Simulation summary

| Crystal | System | Functional | Remark | Bader charge of the reacting Zr atom at the transition state [e] | Bader charge of the reacting O atom at the transition state [e] | Bader charge of the reacting Cl atom at the transition state [e] | Bader charge of the reacting H atom at the transition state [e] |
|---|---|---|---|---|---|---|---|
| α-cristobalite SiO2(101) at a single-silanol coverage of 4.9 groups/nm² | etch step (*O)3ZrF + HCl(g) → (*O)2ZrClF···*OH (HCl adding across the Zr-O back bond; Zr in place of the reacting Si atom), in-plane cell area of 1.63 nm² | r²SCAN+rVV10 | charges from the smooth valence density | 2.67 | -1.46 | -0.49 | 0.46 |